First-principles data

Q: What does HSE06 give for a pair made of sulfur-site oxygen and molybdenum-site rhenium (OS–ReMo) in 2H-MoS2 (P6_3/mmc) (remark: shallow levels aren't counted)?
A: The highest stable charge is 1 e and the lowest stable charge is 0 e.